DFT results

* hexagonal La2Zn3Al6 (P-62m): r²SCAN+SOC density of states within about 0.4 eV of the Fermi energy 0.281 states/eV per atom